Simulation summary

| crystal | symmetry | case | functional | remark | result |
|---|---|---|---|---|---|
| MoN | Pnma, #62 | Cu_Mo defect, chemical-potential range limited by precipitation of the pure elements or by vacancies forming spontaneously, without other compounds as competing phases | RPBE on r2SCAN geometries | not checked against measurements; the perfect host can distort, which makes this less sure | solution energy (Mo-rich, Cu from bulk Cu) 1.86 eV; solution energy (N-rich, Cu from bulk Cu) 1.43 eV |
| Bi interstitial in a-Al2O3 | - | +3 charge state, Fermi level at the middle of the gap, averaged over supercells using the most stable site in each | DD-PBE0 on r2SCAN geometries | not checked against measurements; a learned potential made the glass; the glass settled further in some cells | solution energy (against a free Bi atom) 0.22 eV |
| Li interstitial in a-Ru50Ta50 | - | geometry-optimized from the largest cavities, site average | r2SCAN meta-GGA | not checked against measurements; a learned potential made the glass | solution energy (against bulk Li) 0.92 eV |
| Ag interstitial in a-Na2Si2O5 | - | +2 charge state, Fermi level at the middle of the gap, averaged over supercells using the most stable site in each | r2SCAN meta-GGA | not checked against measurements; a learned potential made the glass | solution energy (against bulk Ag) 3.89 eV; solution energy (against a free Ag atom) 1.02 eV |
| RuO2 | P42/mnm | interstitial H, most stable site, H next to 1 O, H taken from H2 gas | r2SCAN meta-GGA | not checked against measurements; run without spin, though r2SCAN would give the crystal moments | solution energy (without zero-point energy) -0.26 eV; solution energy (with zero-point energy) -0.07 eV |
| NiSi | Pnma, #62 | Ti_Ni defect | PBEsol on r2SCAN geometries | not checked against measurements | solution energy (against bulk Ti and bulk Ni) 1.43 eV |
| Cu interstitial in a-W39Si23N38 | - | geometry-optimized from the largest cavities, site average | PBEsol on r2SCAN geometries | not checked against measurements; a learned potential made the glass | solution energy (against bulk Cu) 0.17 eV |
| CuAl2 | I4/mcm | Zr on Al's site, rich limits set by the pure elements or spontaneous vacancies, ignoring other compounds | PBEsol on r2SCAN geometries | not checked against measurements | solution energy (Cu-rich, Zr from bulk Zr) -0.80 eV; solution energy (Al-rich, Zr from bulk Zr) -0.54 eV |